Relaxed structures from a DFT study of a Si vacancy near the interface of SiO2 on Si0.75Ge0.25(001) strained to Si

They can include metastable forms and reference structures, such as a clean host or a free molecule. Learned potentials proposed many of the starting structures, and made any amorphous part.

A periodic cell (Ge20H6O69Si112, charge -4), relaxed in r2SCAN:
207
Lattice="10.8886 0 0 0 10.8886 0 0.5327 0.1803 30.2467" pbc="T T T"
O 2.848 8.189 0.115
O 8.361 2.691 0.233
Si 1.704 7.105 0.645
Si 4.447 4.099 0.69
Si 3.96 9.298 0.669
Si 1.351 1.31 0.76
Si 7.292 1.565 0.818
Si 7.517 7.379 0.81
Si 9.189 9.093 0.803
Si 9.464 3.748 0.888
Si 2.854 5.405 1.864
Si 2.866 0.02 1.996
Si 8.373 5.505 1.994
Si 0.134 8.195 2.007
Si 5.619 8.201 1.956
Si 5.729 2.764 2.097
Si 8.331 10.832 2.124
Si 0.071 2.579 2.208
Si 1.55 4.039 3.327
Si 4.239 6.78 3.274
Si 4.254 1.388 3.352
Si 7.062 4.134 3.439
Si 9.737 6.795 3.406
Si 1.53 9.529 3.379
Si 6.903 9.523 3.436
Si 9.639 1.262 3.561
Si 2.914 2.74 4.72
Si 2.923 8.15 4.686
Si 8.343 8.165 4.725
Si 8.345 2.732 4.822
Ge 0.168 5.364 4.779
Ge 5.57 5.436 4.758
Ge 5.544 10.874 4.813
Ge 0.163 10.795 4.867
Ge 1.565 6.808 6.145
Ge 1.569 1.375 6.177
Ge 6.973 1.369 6.216
Si 9.71 4.005 6.235
Si 4.229 4.056 6.169
Ge 6.998 6.816 6.175
Si 9.648 9.447 6.222
Si 4.215 9.465 6.198
Si 2.906 5.419 7.543
Si 8.35 5.396 7.548
Si 0.161 2.659 7.615
Si 5.579 2.732 7.563
Si 0.148 8.123 7.559
Si 5.639 8.177 7.593
Si 2.885 10.839 7.553
Si 8.341 10.847 7.596
Si 4.237 1.346 8.889
Si 1.556 4.04 8.899
Si 6.989 4.039 8.919
Si 4.241 6.813 8.903
Si 9.666 6.775 8.917
Si 1.497 9.512 8.909
Si 9.709 1.267 9.007
Si 7.063 9.462 9.01
Si 2.907 2.706 10.27
Si 8.346 2.695 10.311
Ge 5.6 5.421 10.283
Ge 11.065 5.405 10.27
Si 2.856 8.162 10.257
Ge 5.584 10.861 10.284
Si 8.556 8.203 10.434
Ge 10.932 10.615 10.477
Ge 1.508 1.337 11.625
Ge 7.016 1.285 11.74
Si 4.217 4.069 11.674
Si 9.662 4.09 11.69
Ge 6.999 6.852 11.658
Ge 1.303 7.025 11.692
Si 4.137 9.572 11.671
Si 10.234 8.854 12.303
Si 11.023 2.707 13.008
Si 2.832 5.5 12.971
Si 5.552 8.252 12.964
Si 8.431 10.606 13.013
Si 5.563 2.745 13.135
Si 8.337 5.48 13.084
Si 2.789 10.896 13.13
Si 1.151 9.423 14.056
Si 9.575 1.308 14.247
Si 1.516 4.105 14.33
Si 4.185 6.935 14.298
Si 9.651 7.054 14.251
Si 6.953 4.167 14.449
Si 6.856 9.551 14.42
Si 4.14 1.433 14.517
Si 2.63 8.226 15.522
Si 10.874 10.77 15.548
Ge 11.009 5.528 15.631
Si 8.312 2.684 15.665
Ge 5.703 5.779 15.763
Si 8.228 8.205 15.76
Si 2.979 3.022 15.876
Ge 5.512 10.93 15.881
O 1.047 0.837 16.374
Si 10.045 3.703 16.852
Si 4.151 4.655 17.008
Si 1.744 6.615 16.986
Si 3.845 9.591 17.001
Si 9.347 9.779 17.024
Si 7.241 1.183 17.11
Si 0.759 2.071 17.374
O 2.27 2.68 17.394
Ge 6.87 7.198 17.453
O 2.966 5.667 17.569
O 8.316 10.936 17.637
H 2.967 10.497 17.8
H 9.661 4.08 18.232
O 4.955 4.043 18.312
O 1.036 7.236 18.34
O 6.735 2.037 18.432
O 9.929 9.02 18.392
Si 5.247 8.556 18.532
O 11.146 1.387 18.771
Si 6.255 3.449 19.049
Si 10.579 7.705 19.076
O 7.5 4.496 19.151
O 9.532 6.457 19.168
Si 7.944 6.067 19.328
O 5.828 9.864 19.407
O 4.7 7.549 19.75
Si 10.859 1.302 20.333
O 5.768 3.163 20.566
O 11.028 8.156 20.584
O 9.271 1.22 20.713
Si 5.58 10.425 20.895
O 0.639 10.816 20.909
O 4.6 0.817 20.997
O 0.591 2.626 21.005
O 7.721 6.352 20.953
O 3.199 2.981 21.269
Si 4.541 7.695 21.346
Si 4.676 2.373 21.432
Si 10.892 9.455 21.522
O 6.987 10.904 21.523
O 1.557 4.99 21.67
O 3.023 7.288 21.743
Si 8.543 0.254 21.797
Si 1.737 3.37 21.841
O 4.892 9.229 21.765
O 9.308 9.716 21.793
O 5.506 6.717 22.203
Si 7.005 6.142 22.382
Si 2.311 6.102 22.569
O 6.968 4.579 22.851
O 0.744 9.19 22.933
O 5.197 2.546 22.965
O 8.698 0.921 23.258
O 1.513 2.876 23.364
O 3.449 5.273 23.37
O 7.712 6.971 23.594
O 1.313 6.735 23.666
Si 6.193 3.512 23.801
H 1.976 3.302 24.094
Si 0.648 8.129 24.142
O 10.005 7.826 24.482
O 7.204 2.568 24.637
Si 8.09 1.214 24.717
O 5.332 4.358 24.881
Si 3.922 5.134 24.9
Si 8.585 7.245 24.932
O 7.187 10.821 25.179
O 1.385 8.716 25.434
O 2.753 4.233 25.576
O 4.08 6.592 25.558
O 9.343 1.479 25.703
O 8.778 5.847 25.739
O 7.937 8.375 25.903
O 5.432 8.858 25.997
H 2.884 10.622 26.113
Si 6.884 9.578 26.194
O 0.78 2.703 26.413
Si 2.147 9.473 26.65
Si 4.541 7.673 26.682
Si 10.163 2.251 26.869
Si 2.054 3.581 26.891
O 9.359 3.63 27.184
Si 8.998 5.217 27.227
O 3.212 8.392 27.263
O 3.154 2.631 27.584
O 5.314 4.165 27.649
O 1.064 9.989 27.722
O 6.956 10.2 27.683
O 5.389 6.84 27.784
O 1.646 4.796 27.85
O 10.218 6.035 27.929
O 5.404 1.449 27.969
O 7.61 5.399 28.017
O 10.322 1.189 28.075
Si 4.61 2.827 28.274
Si 6.036 5.455 28.359
Si 6.174 0.245 28.773
Si 0.596 5.541 28.845
Si 11.054 10.806 28.812
O 1.405 6.741 29.543
O 9.988 9.786 29.461
O 5.112 10.198 29.546
H 7.73 7.301 29.627
O 7.234 0.961 29.735
O 4.488 3.118 29.848
O 10.911 4.447 29.86
O 1.095 0.444 29.999
O 5.805 5.351 29.951
H 2.423 2.51 30.101

A periodic cell (Ge20H6O69Si112, charge -3, net moment 1 μB), relaxed in r2SCAN:
207
Lattice="10.8886 0 0 0 10.8886 0 0.5327 0.1803 30.2467" pbc="T T T"
O 2.852 8.179 0.134
O 8.366 2.686 0.247
Si 1.703 7.092 0.639
Si 4.457 4.1 0.68
Si 3.966 9.295 0.666
Si 1.346 1.294 0.755
Si 7.292 1.555 0.811
Si 7.519 7.369 0.812
Si 9.198 9.091 0.797
Si 9.472 3.748 0.881
Si 2.859 5.398 1.867
Si 2.866 0.012 2
Si 8.376 5.498 2.002
Si 0.144 8.185 2.01
Si 5.624 8.193 1.958
Si 5.732 2.758 2.094
Si 8.335 10.827 2.126
Si 0.078 2.577 2.209
Si 1.552 4.038 3.333
Si 4.248 6.768 3.279
Si 4.26 1.381 3.353
Si 7.063 4.125 3.441
Si 9.747 6.781 3.413
Si 1.534 9.523 3.389
Si 6.906 9.518 3.437
Si 9.649 1.254 3.56
Si 2.92 2.735 4.725
Si 2.939 8.147 4.698
Si 8.348 8.159 4.732
Si 8.357 2.724 4.824
Ge 0.182 5.363 4.79
Ge 5.579 5.43 4.763
Ge 5.558 10.876 4.816
Ge 0.169 10.79 4.872
Ge 1.575 6.809 6.149
Ge 1.577 1.368 6.178
Ge 6.986 1.363 6.223
Si 9.717 4 6.236
Si 4.237 4.052 6.17
Ge 7.001 6.809 6.178
Si 9.655 9.442 6.225
Si 4.24 9.464 6.204
Si 2.914 5.421 7.544
Si 8.353 5.39 7.547
Si 0.17 2.648 7.622
Si 5.59 2.727 7.564
Si 0.158 8.122 7.564
Si 5.66 8.174 7.611
Si 2.898 10.839 7.552
Si 8.353 10.84 7.608
Si 4.249 1.342 8.891
Si 1.566 4.038 8.896
Si 6.998 4.032 8.92
Si 4.249 6.807 8.91
Si 9.673 6.765 8.912
Si 1.508 9.518 8.908
Si 9.722 1.248 9.025
Si 7.088 9.463 9.041
Si 2.919 2.709 10.266
Si 8.351 2.684 10.316
Ge 5.608 5.414 10.282
Ge 11.061 5.389 10.263
Si 2.864 8.166 10.257
Ge 5.595 10.863 10.294
Si 8.578 8.169 10.46
Ge 10.957 10.608 10.499
Ge 1.515 1.352 11.622
Si 4.213 4.079 11.671
Si 9.661 4.084 11.693
Ge 6.992 6.843 11.662
Ge 1.294 7.021 11.662
Si 4.143 9.574 11.673
Ge 7.021 1.285 11.751
Si 10.272 8.808 12.361
Si 11.026 2.711 13.009
Si 2.82 5.518 12.966
Si 5.558 8.257 12.965
Si 8.448 10.602 13.025
Si 5.553 2.754 13.142
Si 8.321 5.466 13.081
Si 2.801 10.918 13.121
Si 1.155 9.471 14.063
Si 9.567 1.324 14.251
Si 1.516 4.112 14.325
Si 4.186 6.942 14.292
Si 9.619 7.043 14.253
Si 6.855 9.561 14.422
Si 4.137 1.443 14.526
Si 6.94 4.17 14.46
Si 2.625 8.231 15.504
Ge 11.008 5.534 15.619
Si 10.861 10.796 15.56
Si 8.304 2.693 15.671
Ge 5.699 5.791 15.767
Si 8.22 8.218 15.767
Si 2.976 3.035 15.881
Ge 5.508 10.936 15.881
O 1.044 0.864 16.367
Si 10.036 3.719 16.85
Si 4.146 4.669 17.012
Si 1.733 6.63 16.977
Si 3.833 9.599 16.988
Si 9.342 9.79 17.034
Si 7.23 1.192 17.115
Si 0.753 2.089 17.38
O 2.261 2.702 17.395
Ge 6.869 7.205 17.456
O 2.958 5.686 17.553
O 8.305 10.943 17.637
H 2.951 10.508 17.777
H 9.652 4.109 18.225
O 4.946 4.061 18.314
O 1.026 7.255 18.323
O 6.717 2.048 18.428
O 9.92 9.03 18.396
Si 5.234 8.562 18.527
O 11.132 1.395 18.764
Si 6.243 3.459 19.054
O 7.492 4.502 19.144
Si 10.574 7.714 19.078
O 9.528 6.464 19.156
Si 7.943 6.07 19.331
O 5.804 9.876 19.389
O 4.694 7.548 19.736
Si 10.853 1.303 20.331
O 5.756 3.171 20.566
O 11.028 8.159 20.582
O 9.266 1.218 20.708
O 7.723 6.357 20.95
Si 5.572 10.427 20.888
O 0.637 10.816 20.897
O 4.599 0.822 20.998
O 0.586 2.628 20.997
O 3.192 2.98 21.275
Si 4.535 7.691 21.336
Si 4.669 2.377 21.438
Si 10.893 9.459 21.522
O 6.986 10.892 21.505
O 1.548 4.989 21.67
O 3.018 7.282 21.73
Si 8.538 0.251 21.793
Si 1.728 3.369 21.842
O 4.886 9.225 21.75
O 9.31 9.716 21.793
O 5.503 6.713 22.188
Si 7.002 6.142 22.38
Si 2.306 6.101 22.565
O 6.97 4.58 22.845
O 0.749 9.194 22.93
O 5.197 2.549 22.968
O 8.683 0.921 23.253
O 1.495 2.872 23.362
O 3.445 5.272 23.367
O 7.703 6.974 23.593
O 1.315 6.739 23.665
Si 6.196 3.517 23.8
H 1.969 3.288 24.09
Si 0.647 8.132 24.138
O 10.002 7.83 24.471
O 7.203 2.574 24.641
Si 8.083 1.215 24.715
O 5.336 4.369 24.878
Si 3.92 5.133 24.895
Si 8.584 7.247 24.925
O 7.179 10.824 25.18
O 1.377 8.718 25.436
O 2.759 4.219 25.572
O 4.066 6.589 25.561
O 9.338 1.474 25.702
O 8.781 5.851 25.736
O 7.937 8.376 25.9
O 5.428 8.854 25.993
H 2.878 10.626 26.113
Si 6.88 9.575 26.187
O 0.778 2.695 26.412
Si 2.144 9.473 26.646
Si 4.534 7.672 26.678
Si 10.159 2.248 26.863
Si 2.053 3.574 26.884
O 9.36 3.629 27.183
Si 8.996 5.216 27.219
O 3.209 8.395 27.265
O 3.146 2.628 27.595
O 5.31 4.162 27.651
O 1.065 9.987 27.728
O 6.952 10.193 27.681
O 1.643 4.794 27.841
O 5.383 6.839 27.784
O 10.211 6.033 27.935
O 5.401 1.447 27.974
O 7.608 5.399 28.013
O 10.318 1.188 28.077
Si 4.606 2.824 28.273
Si 6.034 5.455 28.349
Si 6.174 0.241 28.766
Si 0.595 5.536 28.833
Si 11.046 10.802 28.805
O 1.404 6.734 29.542
O 9.98 9.777 29.457
H 7.758 7.292 29.625
O 5.116 10.196 29.551
O 7.238 0.952 29.732
O 4.489 3.116 29.852
O 10.919 4.443 29.86
O 5.809 5.354 29.947
O 1.07 0.429 30.014
H 2.432 2.481 30.093

A periodic cell (Ge20H6O69Si112, charge -3, net moment 1 μB), relaxed in r2SCAN:
207
Lattice="10.8886 0 0 0 10.8886 0 0.5327 0.1803 30.2467" pbc="T T T"
O 2.827 8.247 0.138
O 8.337 2.754 0.249
Si 1.677 7.157 0.636
Si 1.32 1.36 0.743
Si 4.429 4.162 0.673
Si 3.947 9.358 0.666
Si 7.267 1.617 0.806
Si 7.495 7.446 0.823
Si 9.179 9.165 0.801
Si 9.442 3.816 0.888
Si 2.835 5.466 1.872
Si 2.846 0.09 1.992
Si 8.351 5.573 2.01
Si 0.121 8.264 2.017
Si 5.596 8.263 1.973
Si 8.309 0.014 2.134
Si 5.708 2.83 2.094
Si 0.051 2.641 2.209
Si 1.521 4.111 3.34
Si 4.218 6.843 3.296
Si 4.225 1.467 3.357
Si 7.03 4.21 3.447
Si 9.718 6.868 3.421
Si 1.504 9.618 3.396
Si 6.873 9.6 3.448
Si 9.613 1.34 3.572
Si 2.894 2.822 4.742
Si 2.9 8.234 4.699
Si 8.321 8.249 4.744
Ge 5.523 0.077 4.822
Si 8.33 2.826 4.835
Ge 0.162 5.46 4.794
Ge 5.553 5.514 4.788
Ge 0.144 10.897 4.892
Ge 1.536 1.489 6.22
Ge 6.949 1.466 6.219
Si 4.202 4.143 6.199
Si 9.685 4.127 6.243
Ge 1.555 6.897 6.172
Ge 6.973 6.912 6.203
Si 9.633 9.535 6.232
Si 4.181 9.559 6.2
Si 8.322 0.059 7.589
Si 5.56 2.817 7.582
Si 2.892 5.519 7.59
Si 8.336 5.504 7.586
Si 11.02 8.213 7.58
Si 5.584 8.268 7.601
Si 2.848 10.927 7.577
Si 0.152 2.835 7.655
Si 4.19 1.445 8.899
Si 6.968 4.141 8.932
Si 9.673 1.422 8.97
Si 1.531 4.221 9.013
Si 4.222 6.902 8.966
Si 9.672 6.878 8.969
Si 1.484 9.572 8.951
Si 6.982 9.598 8.977
Ge 5.528 0.076 10.295
Si 2.885 2.8 10.304
Si 8.331 2.815 10.322
Ge 5.599 5.498 10.334
Si 2.872 8.272 10.346
Si 8.386 8.264 10.357
Ge 10.987 10.892 10.384
Ge 11.059 5.618 10.459
Ge 1.599 1.381 11.72
Ge 6.895 1.48 11.701
Si 4.227 4.119 11.717
Si 9.688 4.139 11.741
Ge 7.005 6.888 11.749
Si 4.154 9.666 11.738
Si 9.744 9.464 11.883
Ge 1.539 7.096 11.979
Si 11.053 2.731 13.038
Si 5.514 8.255 13.019
Si 8.191 10.84 12.957
Si 2.915 5.47 13.101
Si 5.555 2.825 13.17
Si 8.413 5.524 13.151
Si 2.712 10.785 13.24
Si 0.432 8.615 13.766
Si 9.595 1.282 14.203
Si 4.178 1.369 14.448
Si 1.553 4.063 14.416
Si 4.211 6.918 14.424
Si 6.862 9.527 14.432
Si 7.017 4.178 14.494
Si 9.753 6.876 14.578
Si 10.785 10.467 15.302
Si 2.498 8.098 15.54
Si 8.34 2.599 15.675
Ge 5.713 5.7 15.836
Si 8.18 8.128 15.818
Si 3.043 2.878 15.861
Ge 11.062 5.321 15.898
Ge 5.493 10.867 15.895
O 1.063 0.435 16.133
Si 10.129 3.385 16.93
Si 3.773 9.499 16.948
Si 9.364 9.663 17.01
Si 7.268 1.085 17.111
Si 4.185 4.502 17.067
Si 1.843 6.488 17.126
Si 0.818 1.645 17.208
O 2.307 2.292 17.262
Ge 6.84 7.13 17.506
O 8.378 10.859 17.61
O 3.014 5.476 17.707
H 2.978 10.43 17.802
O 5.035 3.883 18.33
O 10.027 8.926 18.346
H 9.81 3.635 18.362
O 6.843 1.938 18.457
O 1.139 7.141 18.469
Si 5.196 8.519 18.504
O 0.367 1.004 18.649
Si 6.361 3.35 19.067
O 7.583 4.429 19.116
O 9.58 6.385 19.143
Si 10.639 7.631 19.108
Si 7.996 6.003 19.329
O 5.783 9.839 19.35
O 4.644 7.527 19.726
Si 10.978 1.161 20.22
O 9.393 1.153 20.643
O 5.907 3.085 20.596
O 10.998 8.103 20.63
O 0.754 2.542 20.734
O 7.759 6.296 20.946
Si 5.622 10.386 20.857
O 0.737 10.735 20.938
O 4.655 0.783 21.02
O 3.309 2.997 21.2
Si 4.537 7.665 21.326
Si 4.755 2.343 21.433
O 7.069 10.847 21.399
O 1.592 4.94 21.589
Si 10.941 9.409 21.57
Si 8.602 0.255 21.747
Si 1.799 3.314 21.685
O 4.954 9.185 21.741
O 3.021 7.273 21.753
O 9.375 9.727 21.869
O 5.507 6.657 22.14
Si 7.009 6.115 22.367
Si 2.309 6.05 22.528
O 6.989 4.564 22.862
O 5.221 2.531 22.981
O 0.8 9.126 22.973
O 8.653 1.004 23.18
O 1.499 2.769 23.183
O 3.45 5.235 23.34
O 1.288 6.643 23.633
O 7.669 6.978 23.584
Si 6.202 3.513 23.817
H 1.918 3.192 23.938
Si 0.646 8.035 24.148
O 9.989 7.764 24.444
Si 8.104 1.237 24.673
O 7.207 2.586 24.677
O 5.33 4.369 24.881
Si 3.919 5.144 24.874
Si 8.557 7.238 24.914
O 7.227 10.828 25.142
O 4.083 6.617 25.512
O 1.343 8.572 25.488
O 9.377 1.492 25.643
O 2.748 4.267 25.572
O 8.722 5.844 25.737
O 7.947 8.389 25.891
O 5.443 8.884 25.959
H 2.792 10.574 26.007
Si 6.897 9.6 26.163
O 0.78 2.74 26.387
Si 4.555 7.693 26.635
Si 2.118 9.428 26.627
Si 10.166 2.267 26.826
Si 2.05 3.616 26.878
O 9.351 3.634 27.169
Si 8.982 5.22 27.216
O 3.239 8.411 27.252
O 3.139 2.663 27.589
O 5.309 4.192 27.65
O 5.414 6.864 27.736
O 1.072 9.977 27.729
O 6.944 10.239 27.655
O 1.64 4.818 27.861
O 10.209 6.051 27.9
O 10.33 1.198 28.031
O 5.387 1.484 27.979
O 7.618 5.4 28.053
Si 4.594 2.863 28.273
Si 6.035 5.485 28.342
Si 6.173 0.278 28.754
Si 0.583 5.58 28.828
Si 11.056 10.827 28.785
O 1.381 6.79 29.539
O 9.976 9.832 29.46
O 5.122 10.231 29.549
H 7.731 7.369 29.636
O 7.232 0.997 29.726
O 4.469 3.167 29.851
O 10.89 4.513 29.87
O 5.774 5.416 29.937
O 1.078 0.485 29.985
H 2.393 2.569 30.094

A periodic cell (Ge20H6O69Si112, charge -2), relaxed in r2SCAN:
207
Lattice="10.8886 0 0 0 10.8886 0 0.5327 0.1803 30.2467" pbc="T T T"
O 2.825 8.239 0.158
O 8.334 2.75 0.264
Si 1.669 7.143 0.62
Si 3.95 9.359 0.649
Si 1.299 1.342 0.721
Si 4.429 4.163 0.655
Si 7.259 1.605 0.79
Si 7.48 7.433 0.795
Si 9.174 9.161 0.788
Si 9.445 3.822 0.866
Si 2.834 5.462 1.872
Si 2.84 0.092 1.985
Si 8.343 5.576 2.006
Si 0.126 8.258 2.01
Si 5.598 8.256 1.973
Si 8.308 0.015 2.134
Si 5.703 2.824 2.086
Si 0.054 2.65 2.203
Si 1.516 4.119 3.348
Si 4.224 6.83 3.298
Si 4.227 1.457 3.358
Si 7.019 4.207 3.444
Si 9.722 6.861 3.418
Si 1.499 9.622 3.391
Si 6.868 9.603 3.448
Si 9.625 1.337 3.566
Si 2.901 8.235 4.703
Ge 5.528 0.082 4.831
Si 2.894 2.819 4.753
Si 8.337 2.822 4.838
Ge 0.169 5.469 4.806
Ge 5.559 5.513 4.798
Si 8.322 8.248 4.757
Ge 0.152 10.9 4.897
Ge 1.539 1.487 6.229
Ge 6.956 1.466 6.225
Si 4.208 4.141 6.205
Si 9.691 4.129 6.245
Ge 1.562 6.901 6.181
Ge 6.976 6.909 6.21
Si 9.641 9.539 6.239
Si 4.186 9.56 6.203
Si 8.331 0.064 7.6
Si 5.571 2.818 7.593
Si 2.9 5.523 7.601
Si 8.345 5.509 7.597
Si 0.141 8.218 7.593
Si 5.593 8.272 7.61
Si 2.856 10.93 7.588
Si 0.162 2.839 7.664
Si 4.2 1.446 8.909
Si 6.975 4.146 8.945
Si 9.682 1.429 8.979
Si 1.538 4.226 9.024
Si 4.233 6.904 8.976
Si 9.684 6.881 8.981
Si 1.491 9.576 8.965
Si 6.989 9.603 8.986
Ge 5.541 0.082 10.305
Si 2.894 2.802 10.312
Si 8.341 2.821 10.334
Ge 5.612 5.506 10.346
Si 2.881 8.272 10.354
Si 8.402 8.277 10.365
Ge 10.992 10.896 10.393
Ge 11.071 5.625 10.472
Ge 1.605 1.383 11.727
Ge 6.91 1.482 11.712
Si 4.241 4.119 11.721
Si 4.168 9.666 11.741
Si 9.7 4.144 11.751
Ge 7.025 6.895 11.754
Si 9.771 9.458 11.896
Ge 1.552 7.1 11.992
Si 11.061 2.732 13.048
Si 5.529 8.258 13.022
Si 8.207 10.835 12.959
Si 2.923 5.464 13.102
Si 5.569 2.829 13.176
Si 8.434 5.538 13.162
Si 2.726 10.787 13.24
Si 0.518 8.62 13.838
Si 9.597 1.284 14.211
Si 1.558 4.066 14.424
Si 4.225 6.912 14.416
Si 6.874 9.531 14.437
Si 4.184 1.376 14.454
Si 7.029 4.189 14.5
Si 9.778 6.891 14.592
Si 10.787 10.48 15.326
Si 2.506 8.087 15.529
Si 8.343 2.604 15.682
Ge 5.721 5.707 15.843
Si 8.193 8.139 15.824
Si 3.049 2.885 15.87
Ge 11.058 5.314 15.905
Ge 5.498 10.871 15.893
O 1.073 0.457 16.132
Si 10.13 3.386 16.945
Si 3.768 9.509 16.934
Si 9.364 9.677 17.03
Si 7.263 1.094 17.117
Si 4.188 4.514 17.072
Si 1.831 6.489 17.126
Si 0.826 1.654 17.221
O 2.314 2.304 17.272
Ge 6.847 7.141 17.507
O 8.371 10.868 17.621
O 3.019 5.496 17.698
H 2.967 10.435 17.785
O 5.03 3.9 18.339
H 9.807 3.643 18.373
O 10.02 8.936 18.364
O 6.83 1.949 18.454
O 1.135 7.158 18.46
Si 5.187 8.52 18.497
O 0.371 0.999 18.65
Si 6.355 3.36 19.073
O 7.58 4.435 19.113
O 9.581 6.388 19.14
Si 10.637 7.637 19.116
Si 7.999 6.006 19.33
O 5.762 9.847 19.334
O 4.636 7.527 19.713
Si 10.977 1.157 20.223
O 9.39 1.146 20.634
O 5.904 3.09 20.599
O 11.003 8.1 20.637
O 0.748 2.542 20.73
Si 5.613 10.387 20.849
O 7.758 6.302 20.942
O 0.737 10.733 20.942
O 4.652 0.786 21.017
O 3.304 3 21.198
Si 4.529 7.664 21.316
Si 4.749 2.346 21.433
O 7.066 10.838 21.385
O 1.584 4.94 21.585
Si 10.94 9.409 21.575
Si 8.597 0.249 21.737
Si 1.792 3.315 21.681
O 3.014 7.272 21.743
O 4.947 9.184 21.729
O 9.372 9.724 21.868
O 5.499 6.654 22.128
Si 7.002 6.116 22.359
Si 2.303 6.049 22.52
O 6.986 4.566 22.857
O 5.215 2.532 22.982
O 0.795 9.127 22.981
O 8.644 1.002 23.17
O 1.492 2.769 23.179
O 3.447 5.235 23.331
O 1.289 6.641 23.633
O 7.657 6.98 23.579
Si 6.199 3.515 23.812
H 1.926 3.187 23.929
Si 0.641 8.029 24.147
O 9.985 7.752 24.444
Si 8.094 1.235 24.661
O 7.204 2.587 24.674
O 5.33 4.374 24.879
Si 3.916 5.14 24.862
Si 8.548 7.233 24.904
O 7.216 10.826 25.132
O 4.065 6.609 25.516
O 1.331 8.563 25.495
O 9.366 1.483 25.64
O 2.75 4.25 25.559
O 8.707 5.836 25.73
O 7.941 8.383 25.887
O 5.434 8.88 25.949
H 2.772 10.577 26.014
Si 6.889 9.594 26.144
O 0.771 2.729 26.387
Si 4.545 7.691 26.626
Si 2.108 9.421 26.626
Si 10.156 2.258 26.816
Si 2.044 3.608 26.86
O 9.345 3.627 27.171
Si 8.972 5.212 27.203
O 3.235 8.412 27.256
O 3.128 2.658 27.589
O 5.3 4.19 27.649
O 6.938 10.232 27.642
O 5.408 6.865 27.733
O 1.065 9.961 27.743
O 1.639 4.818 27.842
O 10.196 6.046 27.895
O 10.319 1.19 28.03
O 5.381 1.485 27.981
O 7.613 5.394 28.054
Si 4.583 2.861 28.265
Si 6.029 5.485 28.327
Si 6.171 0.273 28.733
Si 0.579 5.575 28.801
Si 11.033 10.812 28.775
O 9.946 9.813 29.449
O 1.371 6.783 29.529
O 5.123 10.226 29.539
H 7.736 7.377 29.602
O 7.234 0.981 29.716
O 4.455 3.167 29.849
O 10.895 4.505 29.853
O 5.77 5.42 29.929
O 1.025 0.454 30.012
H 2.375 2.524 30.046
